formula & symmetry & system & functional & computed band gap E_g [eV] & expt. \\
\hline
NiSbS4 & P2/m & - & DFT (PBEsol) & 0.0 & - \\
monoclinic ordered GeS₀.₁₂₅Se₀.₈₇₅ & Pm & (001)-plane biaxial strain: +3%, cell clamped out of plane & LDA+SOC & 0.8 & - \\
tetragonal PbSnHf₂O₆ & P4/mmm & - & HSE06@PBE & 3.1 & - \\
wurtzite AlSb & P63mc & started as wurtzite & DFT (PBEsol) & 0.9 & AlSb (phase not stated): band gap 1.65 eV (77 K, indirect) \\